DFT results

Ta3Sb (Pm-3m) by BEEF-vdW -> Drude plasma energy (mean over directions) 2.370 eV, resistivity times mean free path, ρλ (mean over directions) 40.07 10⁻¹⁶ Ω m²
ilmenite SnCdO3 by r2SCAN -> lattice constant a 5.476 Å, lattice constant c 15.02 Å, density 7.129 g/cm³, mean distance to the nearest neighbour 2.087 Å, shortest distance from Sn to its first shell of neighbours 2.051 Å, longest distance from Sn to its first shell of neighbours 2.113 Å [experimental value: a = 5.453, c = 14.96 Å (ilmenite, 298 K); SnCdO3 (perovskite type, Pnma): density 7.615 g/cm³ (X-ray cell volume)]
Mg2WCu3 intermetallic (P4/mmm, no. 123) by WC (remark: doubtful: it includes the strain energy of another functional's geometry) -> energy of formation 0.11 eV per atom
gallium aluminum arsenide GaAl2As3 (Immm, no. 71) by PBEsol -> volume 18.4 Å³ per atom